Calculated properties

Mn5FeRh6 (space group Immm) was studied in r²SCAN, where its average Bader volume of Mn equals 10.4 Å^3, its average Bader volume of Fe equals 10.5 Å^3 and its average Bader volume of Rh equals 17.4 Å^3.
Within r²SCAN, YMg₄Au₅ (space group P4/mmm) is found to have an average Bader volume of Y of 14.8 Å^3, an average Bader volume of Mg of 5.8 Å^3 and an average Bader volume of Au of 29.6 Å^3.
KBa₃TaO₆ (space group R3̄c) was studied in r²SCAN, where its average Bader volume of K equals 17.8 Å^3, its average Bader volume of Ba equals 24.6 Å^3, its average Bader volume of Ta equals 9.0 Å^3 and its average Bader volume of O equals 15.1 Å^3.
Ti₅VMn₆ (space group Immm) was studied in r²SCAN, where its average Bader volume of Ti equals 10.5 Å^3, its average Bader volume of V equals 11.8 Å^3 and its average Bader volume of Mn equals 16.7 Å^3.
LaBi3V4O16 (space group C222) was studied in r²SCAN, where its average Bader volume of La equals 17.6 Å^3, its average Bader volume of Bi equals 16.3 Å^3, its average Bader volume of V equals 7.6 Å^3 and its average Bader volume of O equals 15.8 Å^3.
Ba₃SbP (space group P2₁/c) was studied in r2SCAN+rVV10, where its average Bader volume of Ba equals 31.9 Å^3, its average Bader volume of Sb equals 58.1 Å^3 and its average Bader volume of P equals 43.8 Å^3.
Within r²SCAN, Cs₂HgPdF₆ (space group I4/mmm) is found to have an average Bader volume of Cs of 34.3 Å^3, an average Bader volume of Hg of 18.6 Å^3, an average Bader volume of Pd of 16.4 Å^3 and an average Bader volume of F of 15.0 Å^3.
Sr₂GeP₂ (space group P2₁/c) was studied in r2SCAN+rVV10, where its average Bader volume of Sr equals 19.5 Å^3, its average Bader volume of Ge equals 21.0 Å^3 and its average Bader volume of P equals 34.3 Å^3.